Computed values

SiH4 adsorbed on the CH3-precovered, Si-terminated C54-TiSi2(111) surface (10.3 CH3/nm²), periodic surface cell of 1.36 square nanometres; rev-vdW-DF2 (remark: the surface itself rearranges; the layer has a lower arrangement that the search missed; may include a further rebuilding of the surface); length of the Si–H bond in the adsorbed state: 1.49 Å
splitting of the silicon model compound SiF3-SiH2OH at the Si-Si bond by the HF2⁻ anion in water, explicit solvation by 3 further H2O, 1 mol dm⁻³ etchant, by an associative mechanism; ωB97M-V/SMD//B3LYP-D4 (remark: this method missed its lab check); ΔG(INT3) vs. separated reactants (bond broken, new group on the center, 25 °C): 11.5 kJ/mol; G_rel (TS4, Si-O formation, 25 °C, zero at separated reactants): 22.7 kJ/mol; G(INT4) − G(separated reactants), bond broken, new group on the center, 25 °C: -2.6 kJ/mol; ΔG(TS5) vs. separated reactants (3 H transfers, 25 °C): 12.7 kJ/mol; ΔG(separated reactants → product complex) at 25 °C: -181.1 kJ/mol